Computed values

| compound | symmetry | system | functional | remark | substitution energy E_sub [eV] |
|---|---|---|---|---|---|
| Cd3SnSe4 | No. 121 | point defect Pb_Sn, 1 out of 4 | r2SCAN-L | doubtful: it includes the strain energy of another functional's geometry | -0.61 |